- wurtzite AlN (P63mc), K on Al's site, charge +1, spin 3/2, about C3v symmetry, nucleus: Al with 4 N at 1.86 to 1.89 Å, 1.89 Å from the atom with the most spin, mean of 6 alike: DFT-HSE06 (remark: a state with opposed spins is lower; the ground state is unsure; the sign means little, as η is near 1) aluminum-27 nuclear quadrupole coupling eQV_zz/h 4.65 MHz, η 0.92